First-principles data

At the r2SCAN+U level, Li2MgFeO4 (C2221) (element: Li) shows a V(pristine) − V(with one vacancy) for the most weakly bound Li atom of 2.8 Å^3 and a change in total magnetization of the cell upon extraction of one lithium atom of -1 Bohr magnetons.
According to r²SCAN, Ta4CoC2 (Cmcm) has a density of 14.49 g cm⁻³, an energy relative to competing phases of 45 meV per atom, an E_coh per atom of 7.95 eV/atom and a total density of states (TDOS) at EF of 0.52 per eV per atom.